[HSE06+D3] BrClO₂Tl₂ (space group Pmm2), two-dimensional crystal, 3-layer stack: calculated energy gap = 1.40 eV